rhombohedral Mo2TaW2 (R-3m, no. 166), (10-11) facet, 11.2 Å thick film; HISS; density of states within about 0.2 eV of the Fermi level: 0.487 states/eV per atom
rhombohedral C3NTi3V (R3m, no. 160), (11-20) facet, 4.5 Å thick film; DFT (LDA); density of states within about 0.2 eV of the Fermi level: 0.482 states/eV per atom
ZrTiN (C2/m); HSEsol; density of states within about 0.2 eV of the Fermi level: 0.529 states/eV per atom
monoclinic Cu6MnPt2 (C2/m, no. 12), (001) facet, 11.1 Å thick film; DFT (r2SCAN) (remark: not the ground state); density of states within about 0.2 eV of the Fermi level: 0.296 states/eV per atom; spin polarisation near the Fermi level: -6.30 %; largest spin moment on one atom: 4.000 μB
orthorhombic CaLa2Zn (Immm, no. 71), (001) facet, 12.3 Å thick film; DFT (PBEsol); density of states within about 0.2 eV of the Fermi level: 1.454 states/eV per atom
NiSi2, (311) thin film, approximately 15 Å thick, with Al on the outermost Si sites; DFT (r2SCAN); density of states within about 0.2 eV of the Fermi level: 0.299 states/eV per atom
Al7Ga2W2, (010) thin film, thickness ≈ 12 Å, indices referred to the ordered cell, Pb substituted for the outermost Ga; DFT (r2SCAN); density of states within about 0.2 eV of the Fermi level: 0.421 states/eV per atom
hexagonal Si2Y (P6/mmm, no. 191), (10-11) facet, 7.8 Å thick film; MS-PBEl (remark: doubtful); density of states within about 0.2 eV of the Fermi level: 0.318 states/eV per atom
CaZn2AlSi (I-4m2), (100) surface, 10.0 Å film; DFT (r2SCAN); density of states within about 0.2 eV of the Fermi level: 0.341 states/eV per atom
Ag6InAl (R-3), (11-20) surface, 7.6 Å film; DFT (PBEsol); density of states within about 0.2 eV of the Fermi level: 0.336 states/eV per atom
AuGeLa2, (110) thin film, approximately 10 Å thick, indexed in the unit cell of the ordered structure; HSEsol; density of states within about 0.2 eV of the Fermi level: 0.626 states/eV per atom
cubic BCa2Rh6 (Fm-3m, no. 225), (111) facet, 9.3 Å thick film; r2SCAN+rVV10; density of states within about 0.2 eV of the Fermi level: 0.663 states/eV per atom
hexagonal FeSbV (P63/mmc, no. 194), (11-20) facet, 6.5 Å thick film; DFT (r2SCAN) (remark: doubtful); density of states within about 0.2 eV of the Fermi level: 0.820 states/eV per atom; spin polarisation near the Fermi level: 5.70 %; largest spin moment on one atom: 3.013 μB
Ta4MoCr (P4/mmm), (110) surface, 4.5 Å film; r2SCAN+rVV10 (remark: doubtful); density of states within about 0.2 eV of the Fermi level: 1.112 states/eV per atom
PTe2Y3, (10-10) thin film, thickness ≈ 11 Å, indices referred to the ordered cell, Se substituted for the outermost Te; DFT (LDA); density of states within about 0.2 eV of the Fermi level: 0.605 states/eV per atom
orthorhombic AgCuLa2 (Pmn21, no. 31); DFT (PBEsol); density of states within about 0.2 eV of the Fermi level: 0.839 states/eV per atom
hexagonal CuHfZn (P-62m, no. 189), (10-10) facet, 17.5 Å thick film; HSE12; density of states within about 0.2 eV of the Fermi level: 0.429 states/eV per atom
rhombohedral Al5CoCu (R3m, no. 160); DFT (r2SCAN); density of states within about 0.2 eV of the Fermi level: 0.353 states/eV per atom; spin polarisation near the Fermi level: -18.94 %; largest spin moment on one atom: 1.084 μB
orthorhombic IrNb2PdSi2 (Pmc21, no. 26), (010) facet, 22.0 Å thick film; vdW-DF3-opt1; density of states within about 0.2 eV of the Fermi level: 0.672 states/eV per atom
monoclinic CoS4Ti2 (C2/m, no. 12), (001) facet, 15.3 Å thick film; DFT (PBEsol); density of states within about 0.2 eV of the Fermi level: 0.549 states/eV per atom
Mg4Pd2Ag3 (P-3m1), (10-10) surface, 3.9 Å film; DFT (PBEsol) (remark: doubtful); density of states within about 0.2 eV of the Fermi level: 0.287 states/eV per atom
orthorhombic Co2Ga5La (Immm, no. 71), (010) facet, 17.1 Å thick film; DFT (PBEsol); density of states within about 0.2 eV of the Fermi level: 0.539 states/eV per atom
LuBiO2 (R-3m); DFT (r2SCAN); density of states within about 0.2 eV of the Fermi level: 0.113 states/eV per atom
orthorhombic Al5CuRh6 (Cmmm, no. 65), (010) facet, 12.6 Å thick film; DFT (r2SCAN); density of states within about 0.2 eV of the Fermi level: 0.414 states/eV per atom